{"formula": "ZrAl", "sg": "Cmcm", "case": "0.2 at.% excess Al", "xc": "PBEsol + transition-state theory with r²SCAN vibrations", "remark": "the same calculation in r2SCAN missed its lab check on diffusion in compounds; a lower path may exist", "Arrhenius activation energy at 300 °C of the net-transport (not tracer) diffusivity of whole formula units (along b) [eV]": 3.90, "log10 of the net-transport (not tracer) diffusivity of whole formula units in cm²/s at 100 °C (along b)": -55.5, "log10 of the net-transport (not tracer) diffusivity of whole formula units in cm²/s at 300 °C (along b)": -37.3, "log10 of the net-transport (not tracer) diffusivity of whole formula units in cm²/s at 400 °C (along b)": -32.2}
{"formula": "orthorhombic TiSi₂", "sg": "Fddd", "case": "stoichiometric, a < b < c", "xc": "RPBE + transition-state theory with r²SCAN vibrations", "remark": "the same calculation in r2SCAN missed its lab check on diffusion in compounds; leaves out a mechanism that could be faster; a lower path may exist", "Arrhenius activation energy at 300 °C of the net-transport (not tracer) diffusivity of whole formula units (along b) [eV]": 4.78, "log10 of the net-transport (not tracer) diffusivity of whole formula units in cm²/s at 100 °C (along b)": -62.4, "log10 of the net-transport (not tracer) diffusivity of whole formula units in cm²/s at 300 °C (along b)": -39.9, "log10 of the net-transport (not tracer) diffusivity of whole formula units in cm²/s at 400 °C (along b)": -33.6}
{"formula": "tetragonal Al₃Zr", "sg": "I4/mmm", "case": "tI16 (D0_23) structure, exact stoichiometry", "xc": "r²SCAN + transition-state theory with r²SCAN vibrations", "remark": "this method missed its lab check on diffusion in compounds; a lower path may exist", "Arrhenius activation energy at 300 °C of the net-transport (not tracer) diffusivity of whole formula units (in the basal plane) [eV]": 4.41, "log10 of the net-transport (not tracer) diffusivity of whole formula units in cm²/s at 100 °C (in the basal plane)": -59.9, "log10 of the net-transport (not tracer) diffusivity of whole formula units in cm²/s at 300 °C (in the basal plane)": -39.1, "log10 of the net-transport (not tracer) diffusivity of whole formula units in cm²/s at 400 °C (in the basal plane)": -33.3, "prefactor of the net-transport (not tracer) diffusivity of whole formula units (in the basal plane) [cm²/s]": 0.5, "activation volume of the net-transport (not tracer) diffusivity of whole formula units (in the basal plane) [atomic volumes]": 1.56}
{"formula": "TiSi", "sg": "Pnma", "case": "stoichiometric crystal", "xc": "RPBE + transition-state theory with r²SCAN vibrations", "remark": "the same calculation in r2SCAN missed its lab check on diffusion in compounds; leaves out a mechanism that could be faster; a lower path may exist", "Arrhenius activation energy at 300 °C of the net-transport (not tracer) diffusivity of whole formula units (along b) [eV]": 4.68, "log10 of the net-transport (not tracer) diffusivity of whole formula units in cm²/s at 100 °C (along b)": -62.9, "log10 of the net-transport (not tracer) diffusivity of whole formula units in cm²/s at 300 °C (along b)": -40.8, "log10 of the net-transport (not tracer) diffusivity of whole formula units in cm²/s at 400 °C (along b)": -34.7}
{"formula": "monoclinic CuAl", "sg": "C2/m", "case": "Cu-rich by 0.2 at.%, β = 125°", "xc": "r²SCAN + transition-state theory with r²SCAN vibrations", "remark": "this method missed its lab check on diffusion in compounds; leaves out a mechanism that could be faster; a lower path may exist", "Arrhenius activation energy at 300 °C of the net-transport (not tracer) diffusivity of whole formula units (along c) [eV]": 1.97, "log10 of the net-transport (not tracer) diffusivity of whole formula units in cm²/s at 100 °C (along c)": -27.4, "log10 of the net-transport (not tracer) diffusivity of whole formula units in cm²/s at 300 °C (along c)": -18.1, "log10 of the net-transport (not tracer) diffusivity of whole formula units in cm²/s at 400 °C (along c)": -15.5, "prefactor of the net-transport (not tracer) diffusivity of whole formula units (along c) [cm²/s]": 0.2, "activation volume of the net-transport (not tracer) diffusivity of whole formula units (along c) [atomic volumes]": 0.60}
{"formula": "cubic Mo₃Si", "sg": "Pm-3n", "case": "Mo excess of 0.2 at.%", "xc": "PBEsol + transition-state theory with r²SCAN vibrations", "remark": "the same calculation in r2SCAN missed its lab check on diffusion in compounds; a lower path may exist", "Arrhenius activation energy at 300 °C of the net-transport (not tracer) diffusivity of whole formula units [eV]": 5.54, "log10 of the net-transport (not tracer) diffusivity of whole formula units in cm²/s at 100 °C": -77.3, "log10 of the net-transport (not tracer) diffusivity of whole formula units in cm²/s at 300 °C": -51.1, "log10 of the net-transport (not tracer) diffusivity of whole formula units in cm²/s at 400 °C": -43.9}
{"formula": "orthorhombic Ru₂Si", "sg": "Pnma", "case": "Ru excess of 0.2 at.%", "xc": "RPBE + transition-state theory with r²SCAN vibrations", "remark": "the same calculation in r2SCAN missed its lab check on diffusion in compounds; a lower path may exist", "Arrhenius activation energy at 300 °C of the net-transport (not tracer) diffusivity of whole formula units (along a) [eV]": 4.25, "log10 of the net-transport (not tracer) diffusivity of whole formula units in cm²/s at 100 °C (along a)": -54.7, "log10 of the net-transport (not tracer) diffusivity of whole formula units in cm²/s at 300 °C (along a)": -35.4, "log10 of the net-transport (not tracer) diffusivity of whole formula units in cm²/s at 400 °C (along a)": -29.8}
{"formula": "Al3Lu", "sg": "Pm-3m", "case": "0.2 at.% excess Lu", "xc": "r²SCAN + transition-state theory with r²SCAN vibrations", "remark": "this method missed its lab check on diffusion in compounds; a lower path may exist", "Arrhenius activation energy at 300 °C of the net-transport (not tracer) diffusivity of whole formula units [eV]": 1.72, "log10 of the net-transport (not tracer) diffusivity of whole formula units in cm²/s at 100 °C": -26.6, "log10 of the net-transport (not tracer) diffusivity of whole formula units in cm²/s at 300 °C": -18.5, "log10 of the net-transport (not tracer) diffusivity of whole formula units in cm²/s at 400 °C": -16.3, "prefactor of the net-transport (not tracer) diffusivity of whole formula units [cm²/s]": 0.0004, "activation volume of the net-transport (not tracer) diffusivity of whole formula units [atomic volumes]": 0.99}
{"formula": "trigonal Ni₂Al₃", "sg": "P-3m1", "case": "Ni excess of 0.2 at.%", "xc": "PBEsol + transition-state theory with r²SCAN vibrations", "remark": "the same calculation in r2SCAN missed its lab check on diffusion in compounds; leaves out a mechanism that could be faster; a lower path may exist", "Arrhenius activation energy at 300 °C of the net-transport (not tracer) diffusivity of whole formula units (along c) [eV]": 3.55, "log10 of the net-transport (not tracer) diffusivity of whole formula units in cm²/s at 100 °C (along c)": -49.9, "log10 of the net-transport (not tracer) diffusivity of whole formula units in cm²/s at 300 °C (along c)": -32.8, "log10 of the net-transport (not tracer) diffusivity of whole formula units in cm²/s at 400 °C (along c)": -28.2}
{"formula": "orthorhombic HfSi", "sg": "Pnma", "case": "Si excess of 0.2 at.%", "xc": "r²SCAN + transition-state theory with r²SCAN vibrations", "remark": "this method missed its lab check on diffusion in compounds; a lower path may exist", "Arrhenius activation energy at 300 °C of the net-transport (not tracer) diffusivity of whole formula units (along c) [eV]": 4.73, "log10 of the net-transport (not tracer) diffusivity of whole formula units in cm²/s at 100 °C (along c)": -65.1, "log10 of the net-transport (not tracer) diffusivity of whole formula units in cm²/s at 300 °C (along c)": -43.0, "log10 of the net-transport (not tracer) diffusivity of whole formula units in cm²/s at 400 °C (along c)": -36.8, "prefactor of the net-transport (not tracer) diffusivity of whole formula units (along c) [cm²/s]": 0.04, "activation volume of the net-transport (not tracer) diffusivity of whole formula units (along c) [atomic volumes]": 0.76}
{"formula": "cubic RuAl", "sg": "Pm-3m", "case": "Al excess of 0.2 at.%", "xc": "RPBE + transition-state theory with r²SCAN vibrations", "remark": "the same calculation in r2SCAN missed its lab check on diffusion in compounds; uses lower magnetic states in which it wasn't relaxed; a lower path may exist", "Arrhenius activation energy at 300 °C of the net-transport (not tracer) diffusivity of whole formula units [eV]": 2.93, "log10 of the net-transport (not tracer) diffusivity of whole formula units in cm²/s at 100 °C": -44.4, "log10 of the net-transport (not tracer) diffusivity of whole formula units in cm²/s at 300 °C": -30.6, "log10 of the net-transport (not tracer) diffusivity of whole formula units in cm²/s at 400 °C": -26.8}
{"formula": "cubic ScAl", "sg": "Pm-3m", "case": "Sc excess of 0.2 at.%", "xc": "RPBE + transition-state theory with r²SCAN vibrations", "remark": "the same calculation in r2SCAN missed its lab check on diffusion in compounds; a lower path may exist", "Arrhenius activation energy at 300 °C of the net-transport (not tracer) diffusivity of whole formula units [eV]": 2.22, "log10 of the net-transport (not tracer) diffusivity of whole formula units in cm²/s at 100 °C": -30.7, "log10 of the net-transport (not tracer) diffusivity of whole formula units in cm²/s at 300 °C": -20.1, "log10 of the net-transport (not tracer) diffusivity of whole formula units in cm²/s at 400 °C": -17.2}
{"formula": "orthorhombic Cu₃Al", "sg": "Pmmn", "case": "off-stoichiometric with 0.2 at% extra Al, axes chosen so that a < b", "xc": "r²SCAN + transition-state theory with r²SCAN vibrations", "remark": "this method missed its lab check on diffusion in compounds; leaves out a mechanism that could be faster; a lower path may exist", "Arrhenius activation energy at 300 °C of the net-transport (not tracer) diffusivity of whole formula units (along c) [eV]": 1.80, "log10 of the net-transport (not tracer) diffusivity of whole formula units in cm²/s at 100 °C (along c)": -28.1, "log10 of the net-transport (not tracer) diffusivity of whole formula units in cm²/s at 300 °C (along c)": -19.6, "log10 of the net-transport (not tracer) diffusivity of whole formula units in cm²/s at 400 °C (along c)": -17.2, "prefactor of the net-transport (not tracer) diffusivity of whole formula units (along c) [cm²/s]": 0.0002, "activation volume of the net-transport (not tracer) diffusivity of whole formula units (along c) [atomic volumes]": 0.84}
{"formula": "cubic PdAl", "sg": "P2₁3", "case": "Pd excess of 0.2 at.%", "xc": "r²SCAN + transition-state theory with r²SCAN vibrations", "remark": "this method missed its lab check on diffusion in compounds", "Arrhenius activation energy at 300 °C of the net-transport (not tracer) diffusivity of whole formula units [eV]": 1.95, "log10 of the net-transport (not tracer) diffusivity of whole formula units in cm²/s at 100 °C": -30.7, "log10 of the net-transport (not tracer) diffusivity of whole formula units in cm²/s at 300 °C": -21.5, "log10 of the net-transport (not tracer) diffusivity of whole formula units in cm²/s at 400 °C": -18.9, "prefactor of the net-transport (not tracer) diffusivity of whole formula units [cm²/s]": 5e-05, "activation volume of the net-transport (not tracer) diffusivity of whole formula units [atomic volumes]": 0.87}
{"formula": "rhombohedral CaSi₂", "sg": "R-3m", "case": "stoichiometric compound", "xc": "RPBE + transition-state theory with r²SCAN vibrations", "remark": "the same calculation in r2SCAN missed its lab check on diffusion in compounds; a lower path may exist", "Arrhenius activation energy at 300 °C of the net-transport (not tracer) diffusivity of whole formula units (along c) [eV]": 5.37, "log10 of the net-transport (not tracer) diffusivity of whole formula units in cm²/s at 100 °C (along c)": -68.8, "log10 of the net-transport (not tracer) diffusivity of whole formula units in cm²/s at 300 °C (along c)": -43.5, "log10 of the net-transport (not tracer) diffusivity of whole formula units in cm²/s at 400 °C (along c)": -36.5}
{"formula": "cubic CoSi", "sg": "P2₁3", "case": "Si excess of 0.2 at.%", "xc": "RPBE + transition-state theory with r²SCAN vibrations", "remark": "the same calculation in r2SCAN missed its lab check on diffusion in compounds; a lower path may exist", "Arrhenius activation energy at 300 °C of the net-transport (not tracer) diffusivity of whole formula units [eV]": 3.34, "log10 of the net-transport (not tracer) diffusivity of whole formula units in cm²/s at 100 °C": -46.0, "log10 of the net-transport (not tracer) diffusivity of whole formula units in cm²/s at 300 °C": -29.3, "log10 of the net-transport (not tracer) diffusivity of whole formula units in cm²/s at 400 °C": -25.1}
{"formula": "trigonal Pt₂Al₃", "sg": "P-3m1", "case": "stoichiometric compound", "xc": "PBEsol + transition-state theory with r²SCAN vibrations", "remark": "the same calculation in r2SCAN missed its lab check on diffusion in compounds; a lower path may exist", "Arrhenius activation energy at 300 °C of the net-transport (not tracer) diffusivity of whole formula units (in the basal plane) [eV]": 3.40, "log10 of the net-transport (not tracer) diffusivity of whole formula units in cm²/s at 100 °C (in the basal plane)": -46.2, "log10 of the net-transport (not tracer) diffusivity of whole formula units in cm²/s at 300 °C (in the basal plane)": -30.1, "log10 of the net-transport (not tracer) diffusivity of whole formula units in cm²/s at 400 °C (in the basal plane)": -25.7}
{"formula": "cubic NiSi₂", "sg": "Fm-3m", "case": "Si excess of 0.2 at.%", "xc": "r²SCAN + transition-state theory with r²SCAN vibrations", "remark": "this method missed its lab check on diffusion in compounds; which defect holds an off-stoichiometry is unsure; leaves out a mechanism that could be faster", "Arrhenius activation energy at 300 °C of the net-transport (not tracer) diffusivity of whole formula units [eV]": 2.30, "log10 of the net-transport (not tracer) diffusivity of whole formula units in cm²/s at 100 °C": -32.8, "log10 of the net-transport (not tracer) diffusivity of whole formula units in cm²/s at 300 °C": -21.9, "log10 of the net-transport (not tracer) diffusivity of whole formula units in cm²/s at 400 °C": -18.9, "prefactor of the net-transport (not tracer) diffusivity of whole formula units [cm²/s]": 0.02, "activation volume of the net-transport (not tracer) diffusivity of whole formula units [atomic volumes]": 0.41}
{"formula": "cubic Al₂Ca", "sg": "Fd-3m", "case": "Ca excess of 0.2 at.%", "xc": "RPBE + transition-state theory with r²SCAN vibrations", "remark": "the same calculation in r2SCAN missed its lab check on diffusion in compounds; a lower path may exist", "Arrhenius activation energy at 300 °C of the net-transport (not tracer) diffusivity of whole formula units [eV]": 1.33, "log10 of the net-transport (not tracer) diffusivity of whole formula units in cm²/s at 100 °C": -22.5, "log10 of the net-transport (not tracer) diffusivity of whole formula units in cm²/s at 300 °C": -16.2, "log10 of the net-transport (not tracer) diffusivity of whole formula units in cm²/s at 400 °C": -14.5}
{"formula": "NiAl", "sg": "Pm-3m", "case": "stoichiometric crystal", "xc": "r²SCAN + transition-state theory with r²SCAN vibrations", "remark": "this method missed its lab check on diffusion in compounds; a lower path may exist", "Arrhenius activation energy at 300 °C of the net-transport (not tracer) diffusivity of whole formula units [eV]": 3.46, "log10 of the net-transport (not tracer) diffusivity of whole formula units in cm²/s at 100 °C": -47.1, "log10 of the net-transport (not tracer) diffusivity of whole formula units in cm²/s at 300 °C": -30.7, "log10 of the net-transport (not tracer) diffusivity of whole formula units in cm²/s at 400 °C": -26.2, "prefactor of the net-transport (not tracer) diffusivity of whole formula units [cm²/s]": 0.5, "activation volume of the net-transport (not tracer) diffusivity of whole formula units [atomic volumes]": 1.12}
{"formula": "orthorhombic HfAl", "sg": "Cmcm", "case": "Hf excess of 0.2 at.%", "xc": "PBEsol + transition-state theory with r²SCAN vibrations", "remark": "the same calculation in r2SCAN missed its lab check on diffusion in compounds; a lower path may exist", "Arrhenius activation energy at 300 °C of the net-transport (not tracer) diffusivity of whole formula units (along c) [eV]": 2.42, "log10 of the net-transport (not tracer) diffusivity of whole formula units in cm²/s at 100 °C (along c)": -37.3, "log10 of the net-transport (not tracer) diffusivity of whole formula units in cm²/s at 300 °C (along c)": -25.6, "log10 of the net-transport (not tracer) diffusivity of whole formula units in cm²/s at 400 °C (along c)": -22.5}
{"formula": "orthorhombic Al₂Ti", "sg": "Cmmm", "case": "no deviation from stoichiometry, axial ratio b/a greater than 1", "xc": "PBEsol + transition-state theory with r²SCAN vibrations", "remark": "the same calculation in r2SCAN missed its lab check on diffusion in compounds; a lower path may exist", "Arrhenius activation energy at 300 °C of the net-transport (not tracer) diffusivity of whole formula units (along a) [eV]": 3.80, "log10 of the net-transport (not tracer) diffusivity of whole formula units in cm²/s at 100 °C (along a)": -51.3, "log10 of the net-transport (not tracer) diffusivity of whole formula units in cm²/s at 300 °C (along a)": -33.5, "log10 of the net-transport (not tracer) diffusivity of whole formula units in cm²/s at 400 °C (along a)": -28.5}
{"formula": "OsSi", "sg": "Pm-3m", "case": "stoichiometric crystal", "xc": "r²SCAN + transition-state theory with r²SCAN vibrations", "remark": "this method missed its lab check on diffusion in compounds; a lower path may exist; uses lower magnetic states in which it wasn't relaxed", "Arrhenius activation energy at 300 °C of the net-transport (not tracer) diffusivity of whole formula units [eV]": 4.71, "log10 of the net-transport (not tracer) diffusivity of whole formula units in cm²/s at 100 °C": -64.0, "log10 of the net-transport (not tracer) diffusivity of whole formula units in cm²/s at 300 °C": -41.8, "log10 of the net-transport (not tracer) diffusivity of whole formula units in cm²/s at 400 °C": -35.7, "prefactor of the net-transport (not tracer) diffusivity of whole formula units [cm²/s]": 0.4, "activation volume of the net-transport (not tracer) diffusivity of whole formula units [atomic volumes]": 1.40}
{"formula": "tetragonal Zr₂Si", "sg": "I4/mcm", "case": "Si excess of 0.2 at.%", "xc": "RPBE + transition-state theory with r²SCAN vibrations", "remark": "the same calculation in r2SCAN missed its lab check on diffusion in compounds; a lower path may exist", "Arrhenius activation energy at 300 °C of the net-transport (not tracer) diffusivity of whole formula units (in the basal plane) [eV]": 4.30, "log10 of the net-transport (not tracer) diffusivity of whole formula units in cm²/s at 100 °C (in the basal plane)": -59.0, "log10 of the net-transport (not tracer) diffusivity of whole formula units in cm²/s at 300 °C (in the basal plane)": -38.8, "log10 of the net-transport (not tracer) diffusivity of whole formula units in cm²/s at 400 °C (in the basal plane)": -33.2}